Computed values

DD-r2SCAN gives interstitial O in monoclinic ZrO2 (P21/c) (net spin 1 μB at charge -1 and 0 μB at charge -2) (remark: one charge is never the lowest (negative U); such barriers missed their lab check, and real ones can be far lower) a ΔEb for electron capture, q = -1 (classical, from potential energy curves along the configuration coordinate) of 0.34 eV and a non-radiative electron-capture barrier by Marcus theory, starting from charge state -1 of 0.47 eV.
DD-r2SCAN gives an oxygen–zirconium divacancy (V(O)–V(Zr)) in ordered Hf₀.₅Zr₀.₅O₂ (#7) (O site, 2 Hf + 1 Zr neighbours at a mean 2.11 Å, net moment 0 μB at charge +2 and 1 μB at charge +1, metastable form at charge +2) (remark: a lower electronic state was found; one vibration describes it poorly; the carrier changes its orbital on the way; the host also self-traps holes; such barriers missed their lab check, and real ones can be far lower) a classical barrier to hole trapping by the defect in charge state +1, from configuration-coordinate curves of 0.55 eV.
DFT-r2SCAN gives Cu on Hf's site in HfSiO4 (I41/amd) (net spin 4 μB at charge +1 and 3 μB at charge 0) (remark: the same atoms are lower as another defect; the spin is unsure; one charge would lose its carrier to a band; such barriers missed their lab check, and real ones can be far lower) a classical barrier to hole trapping by the defect in charge state 0, from configuration-coordinate curves of 0.14 eV.
HISS gives substitutional F on the C site (F(C)) in 3C-SiC (#216) (overall spin moment 0 μB when the defect charge is +3, 1 μB when it is +2) (remark: such barriers missed their lab check, and real ones can be far lower) a ΔEb for electron capture, q = +3 (classical, from potential energy curves along the configuration coordinate) of 2.13 eV, a non-radiative electron-capture barrier by Marcus theory, starting from charge state +3 of 1.31 eV, a classical barrier to hole trapping by the defect in charge state +2, from configuration-coordinate curves of 1.49 eV and a Marcus barrier for hole capture in charge state +2 of 2.37 eV.
DD-r2SCAN gives the vacancy-H pair (V(Si)–Hᵢ) in α-quartz SiO₂ (#154) (net magnetization 1 μB (q = -2), 0 μB (q = -3), metastable geometry for q = -2) (remark: one charge is never the lowest (negative U); an unsure charge correction; such barriers missed their lab check, and real ones can be far lower) a ΔEb for electron capture, q = -2 (classical, from potential energy curves along the configuration coordinate) of 1.57 eV and a non-radiative electron-capture barrier by Marcus theory, starting from charge state -2 of 1.51 eV.
DFT-r2SCAN gives substitutional Ni on the Y site (Ni(Y)) in cubic Y₂O₃ (#206) (6-coordinate Y site, mean Y–O bond length 2.28 Å, spin-only moments 0 μB (charge +1) and 1 μB (charge 0)) (remark: a lower electronic state was found; the host also self-traps holes; such barriers missed their lab check, and real ones can be far lower) a classical barrier to hole trapping by the defect in charge state 0, from configuration-coordinate curves of 0.01 eV and a Marcus barrier for hole capture in charge state 0 of 0.01 eV.
HISS predicts that the Zn-H pair (Zn(Ga)–Hᵢ) in monoclinic Ga₂O₃ (4-coordinate Ga site, mean Ga–O bond length 1.84 Å, spin-only moments 1 μB (charge +1) and 0 μB (charge 0)) (remark: such barriers missed their lab check, and real ones can be far lower) has a ΔEb for electron capture, q = +1 (classical, from potential energy curves along the configuration coordinate) of 1.07 eV and a non-radiative electron-capture barrier by Marcus theory, starting from charge state +1 of 1.40 eV.
HISS gives substitutional Os on the Mg site (Os(Mg)) in B1 MgO (overall spin moment 0 μB when the defect charge is 0, 1 μB when it is -1) (remark: such barriers missed their lab check, and real ones can be far lower) a ΔEb for electron capture, q = 0 (classical, from potential energy curves along the configuration coordinate) of 0.27 eV.
DFT-r2SCAN predicts that the Bi-C pair (Bi(Ge)–C(Ge)) in α-Ge (overall spin moment 1 μB when the defect charge is 0, 0 μB when it is -1) (remark: one charge would lose its carrier to a band; from an extrapolated curve; such barriers missed their lab check, and real ones can be far lower) has a classical barrier to hole trapping by the defect in charge state -1, from configuration-coordinate curves of 0.25 eV.
DFT-r2SCAN gives the Sn-Te pair (Sn(Si)–Te(Si)) in diamond cubic Si (#227) (overall spin moment 0 μB when the defect charge is +2, 1 μB when it is +1) (remark: depends on the cell's size; such barriers missed their lab check, and real ones can be far lower) a classical barrier to hole trapping by the defect in charge state +1, from configuration-coordinate curves of 0.77 eV and a Marcus barrier for hole capture in charge state +1 of 1.49 eV.
DFT-HSE06 gives Rh on Ga's site in zinc-blende GaAs (F-43m) (net spin 0 μB at charge +2 and 1 μB at charge +1) (remark: one charge would lose its carrier to a band; from an extrapolated curve; such barriers missed their lab check, and real ones can be far lower) a ΔEb for electron capture, q = +2 (classical, from potential energy curves along the configuration coordinate) of 2.04 eV.
DD-r2SCAN gives the Fe-vacancy pair (Fe(Ga)–V(Ga)) in α-GaN (net magnetization 6 μB (q = -2), 5 μB (q = -3), metastable geometry for q = -3) (remark: the spin is unsure; such barriers missed their lab check, and real ones can be far lower) a ΔEb for electron capture, q = -2 (classical, from potential energy curves along the configuration coordinate) of 0.09 eV, a non-radiative electron-capture barrier by Marcus theory, starting from charge state -2 of 0.12 eV and a Marcus barrier for hole capture in charge state -3 of 1.35 eV.
HISS predicts that Ge on Zn's site in ZnTe (F-43m) (net spin 1 μB at charge +1 and 0 μB at charge 0) (remark: such barriers missed their lab check, and real ones can be far lower) has a ΔEb for electron capture, q = +1 (classical, from potential energy curves along the configuration coordinate) of 1.46 eV, a non-radiative electron-capture barrier by Marcus theory, starting from charge state +1 of 1.57 eV, a classical barrier to hole trapping by the defect in charge state 0, from configuration-coordinate curves of 0.67 eV and a Marcus barrier for hole capture in charge state 0 of 0.43 eV.
DFT-r2SCAN gives Si on Ga's site next to a vacancy of In in InGaZnO4 (P2/m) (with its cations ordered, on the In site with 6 O neighbours at a mean 2.19 Å, net spin 2 μB at charge 0 and 1 μB at charge -1) (remark: one charge is never the lowest (negative U); the same atoms are lower as another defect; from an extrapolated curve; such barriers missed their lab check, and real ones can be far lower) a ΔEb for electron capture, q = 0 (classical, from potential energy curves along the configuration coordinate) of 0.80 eV, a non-radiative electron-capture barrier by Marcus theory, starting from charge state 0 of 0.88 eV, a classical barrier to hole trapping by the defect in charge state -1, from configuration-coordinate curves of 0.02 eV and a Marcus barrier for hole capture in charge state -1 of 0.02 eV.
DFT-HSE06 predicts that substitutional Se on the O site (Se(O)) in cubic In₂O₃ (net magnetization 1 μB (q = +3), 0 μB (q = +2), metastable geometry for q = +2) (remark: it has rearranged away from the named sites; one charge is never the lowest (negative U); from an extrapolated curve; such barriers missed their lab check, and real ones can be far lower) has a ΔEb for electron capture, q = +3 (classical, from potential energy curves along the configuration coordinate) of 0.01 eV.
HISS gives substitutional P on the Al site (P(Al)) in wurtzite AlN (#186) (net magnetization 1 μB (q = +1), 0 μB (q = 0), metastable geometry for q = 0) (remark: one charge is never the lowest (negative U); one vibration describes it poorly; from an extrapolated curve; such barriers missed their lab check, and real ones can be far lower) a classical barrier to hole trapping by the defect in charge state 0, from configuration-coordinate curves of 1.34 eV.
DD-r2SCAN gives P on O's site in wurtzite ZnO (P63mc) (net spin 1 μB at charge +2 and 0 μB at charge +1) (remark: one charge is never the lowest (negative U); from an extrapolated curve; such barriers missed their lab check, and real ones can be far lower) a classical barrier to hole trapping by the defect in charge state +1, from configuration-coordinate curves of 0.20 eV.
HISS predicts that Ti on La's site in hexagonal La2O3 (P-3m1) (net spin 0 μB at charge +1 and 1 μB at charge 0) (remark: such barriers missed their lab check, and real ones can be far lower) has a ΔEb for electron capture, q = +1 (classical, from potential energy curves along the configuration coordinate) of 0.00 eV and a non-radiative electron-capture barrier by Marcus theory, starting from charge state +1 of 0.00 eV.
DFT-HSE06 gives the H-O pair (Hᵢ–Oᵢ) in monoclinic HfO₂ (#14) (net magnetization 1 μB (q = -2), 0 μB (q = -3), metastable geometry for q = -3) (remark: one charge is never the lowest (negative U); the pair isn't bound at some charges; one vibration describes it poorly; such barriers missed their lab check, and real ones can be far lower) a ΔEb for electron capture, q = -2 (classical, from potential energy curves along the configuration coordinate) of 1.15 eV.
DFT-HSE06 predicts that substitutional Mn on the Ti site (Mn(Ti)) in anatase (TiO₂) (overall spin moment 4 μB when the defect charge is -1, 5 μB when it is -2) (remark: the carrier changes its orbital on the way; such barriers missed their lab check, and real ones can be far lower) has a ΔEb for electron capture, q = -1 (classical, from potential energy curves along the configuration coordinate) of 0.12 eV.
DFT-HSE06 predicts that substitutional Mn on the Al site (Mn(Al)) in α-Al₂O₃ (overall spin moment 3 μB when the defect charge is +1, 4 μB when it is 0) (remark: the carrier changes its orbital on the way; such barriers missed their lab check, and real ones can be far lower) has a classical barrier to hole trapping by the defect in charge state 0, from configuration-coordinate curves of 0.37 eV and a Marcus barrier for hole capture in charge state 0 of 0.25 eV.
HISS predicts that Cu on In's site in zinc-blende InP (F-43m) (net spin 2 μB at charge 0 and 1 μB at charge -1) (remark: from an extrapolated curve; such barriers missed their lab check, and real ones can be far lower) has a classical barrier to hole trapping by the defect in charge state -1, from configuration-coordinate curves of 0.07 eV.
DD-r2SCAN predicts that Au on Ti's site in tetragonal SrTiO3 (I4/mcm) (net spin 1 μB at charge 0 and 0 μB at charge -1) (remark: one charge is never the lowest (negative U); depends on the cell's size; may include a distortion of the host itself; such barriers missed their lab check, and real ones can be far lower) has a ΔEb for electron capture, q = 0 (classical, from potential energy curves along the configuration coordinate) of 0.05 eV, a non-radiative electron-capture barrier by Marcus theory, starting from charge state 0 of 0.05 eV, a classical barrier to hole trapping by the defect in charge state -1, from configuration-coordinate curves of 0.22 eV and a Marcus barrier for hole capture in charge state -1 of 0.14 eV.
DFT-r2SCAN predicts that the Hf-vacancy pair (Hf(Si)–V(N)) in beta-Si₃N₄ (N site in a shell of 3 Si, mean radius 1.73 Å, charge states +3 and +2 with net moments of 0 μB and 1 μB respectively, the +2 state being metastable) (remark: one charge is never the lowest (negative U); one vibration describes it poorly; one charge would lose its carrier to a band; such barriers missed their lab check, and real ones can be far lower) has a classical barrier to hole trapping by the defect in charge state +2, from configuration-coordinate curves of 0.60 eV.